{"formula": "intermetallic Ba2Mg3Al", "sg": "R-3m", "case": "neutral magnesium antisite on the barium site, 24-atom cell", "xc": "DFT-r2SCAN", "mean outward relaxation of the nearest neighbours around the defect [Å]": -0.061, "maximum atomic displacement in the host lattice [Å]": 0.110}
{"formula": "In2Ga2S3Se3", "sg": "C2", "xc": "DFT-HSE06", "computed largest gap near E_F [eV]": 0.533, "computed E_LUMO − E_HOMO [eV]": 0.533}
{"formula": "β-copper(I) iodide", "sg": "P-3m1", "case": "2D sheet, 3 layers", "xc": "DFT (LDA)", "E_vac − E_VBM [eV]": 5.00, "experiment": "CuI (F-43m): ionisation energy 5.2 eV"}
{"formula": "RhPt5", "sg": "P4/mmm", "case": "(110) surface, 7.8 Å film", "xc": "PET-MAD-S 1.6 (machine-learned potential)", "γ_surf [J/m^2]": 2.04}
{"formula": "BaSr2Ag3O6", "sg": "C2/m", "xc": "DFT-PBEsol", "remark": "doubtful: it relaxed to a cell whose proportions differ from the given one's by over 8%", "average DOS within approximately ±0.4 eV of the Fermi level [states/eV per atom]": 0.174, "Voigt–Reuss–Hill shear modulus [GPa]": 51.53, "Young's modulus (Voigt–Reuss–Hill average) [GPa]": 132.2, "Γ-point frequency of the computational cell's topmost phonon branch [1/cm]": 535.8, "SrAgO2–BaAgO2 mixing energy (P4/mmm endmembers as reference) [meV per atom]": 6.051, "Poisson's ratio ν_H in the Hill approximation": 0.283}
{"formula": "Ti3Ni3Ge2Si", "sg": "P-62m", "case": "neutral silicon antisite on the germanium site, 27-atom cell", "xc": "DFT-r2SCAN", "mean outward relaxation of the nearest neighbours around the defect [Å]": -0.034, "maximum atomic displacement in the host lattice [Å]": 0.058}
{"formula": "intermetallic Mg2FeCo3", "sg": "R-3m", "case": "neutral iron vacancy, 24-atom cell, from the pure elements", "xc": "rev-vdW-DF2", "remark": "doubtful: it includes the strain energy of another functional's geometry", "formation energy E_f [eV]": 1.25}
{"formula": "Nb2WS6 (niobium tungsten sulfide)", "sg": "C2/m", "case": "2D sheet, 1 layer", "xc": "rVV10", "remark": "doubtful", "average DOS within approximately ±0.2 eV of the Fermi level [states/eV per atom]": 0.411}
{"formula": "Ca2Ir3PdGe4", "sg": "P-4m2", "case": "neutral B interstitial, 30-atom cell", "xc": "DFT-PBEsol", "average DOS within approximately ±0.4 eV of the Fermi level [states/eV per atom]": 0.459}
{"formula": "MgCu2GeO4", "sg": "I-4", "xc": "vdW-DF-C09", "enthalpy of formation [eV/atom]": -1.41}
{"formula": "Cr2WMoC4 (chromium tungsten molybdenum carbide)", "sg": "Pmm2", "case": "nickel substitutional on chromium (site 2 of 2), 1 in 8", "xc": "rVV10", "remark": "doubtful: it includes the strain energy of another functional's geometry", "substitutional energy [eV]": 2.29}
{"formula": "Ba4Mg2RhCu", "sg": "P-6m2", "case": "neutral Cu vacancy, 32-atom cell, from the pure elements", "xc": "DFT-HSE06", "remark": "doubtful: it includes the strain energy of another functional's geometry", "formation energy E_f [eV]": 0.43}